Simulation summary

Compound; Symmetry; Case; Method; Result
bixbyite In2O3; Ia-3; N on O's site, charge +3, 2 unpaired electrons, N relaxed off the site; PBEsol; "closest N···O contact distance among O atoms adjacent to N or to its site before relaxation 1.28 Å; closest N···In contact distance among In atoms adjacent to N or to its site before relaxation 2.27 Å; interatomic distance from N to its 2nd nearest In among the neighbours of N and of its original site 2.55 Å; N–In distance for the 3rd nearest In atom among the neighbors of N and of its initial site 2.59 Å; nitrogen–indium separation for the 4th closest In in the combined coordination environment of N and its unrelaxed site 3.26 Å"
β-Ga₂O₃; -; N dopant on an O site (N_{O}), N relaxed away from the threefold O site next to two tetrahedrally coordinated Ga atoms, charge state +1; r2SCAN; "closest N···O contact distance among O atoms adjacent to N or to its site before relaxation 1.56 Å; k_stretch(N–O) for the O closest to N among those adjacent to it or to its initial site 8.7 eV/Å²; N–Ga distance for the 2 nearest Ga atoms among the neighbors of N and of its initial site 1.96 Å; longitudinal force constant between N and each of the 2 nearest Ga atoms neighboring it or its starting site 9.0 eV/Å²; N–Ga distance for the 3rd nearest Ga atom among the neighbors of N and of its initial site 2.05 Å; radial force constant for the 3rd shortest N–Ga contact (counting Ga atoms neighbouring N or its unrelaxed site) 5.5 eV/Å²"